With HSE06, we obtain for TaTi2W3 in P4/mmm a theoretical band-gap energy of 0.0 eV. With PBEsol, we obtain for Mg3MnSe2Te2 in R3m (remark: not the ground state) an elastic constant C44 of 10.64 GPa, a highest spin moment of any atom of 4.367 μB, a νH of 0.367, an aggregate compressional wave velocity VP of 3.925 km/s, a transverse sound velocity vt of the polycrystalline aggregate of 1.800 km/s and an elastic-constant Debye temperature TD of 196.7 K. With rev-vdW-DF2, we obtain for Pb2Sn2SeTe3 in R3m (+1% biaxial strain in the (0001) plane) a cell volume per atom of 32 A^3/atom. With G0W0+BSE, we obtain for titanium orthosilicate (TiSiO4) in I-4 (-1.5% biaxial strain in the (001) plane) an Eb^exc of the direct-exciton ground state of 2.292 eV, a lowest optically allowed excitonic transition energy of 5.918 eV and an index of refraction at 589 nm (excitons included) of 1.603.